Computed values

Li2SbBiO6 (R3) by PET-OMAD-S+D3(BJ) (machine-learned potential) => bulk modulus B 79 GPa
lithium zinc arsenide (LiZnAs) (F-43m, no. 216), in the LiZnP lattice by PBE => bulk modulus B 87 GPa
rubidium tungsten chloride (Rb<sub>2</sub>WCl<sub>6</sub>) (Fm-3m, no. 225) by SevenNet-l3i5 (machine-learned potential) => bulk modulus B 11 GPa
bcc Sr by r²SCAN => bulk modulus B 11 GPa; vs experiment: Sr (fcc, Fm-3m): bulk modulus = 12 GPa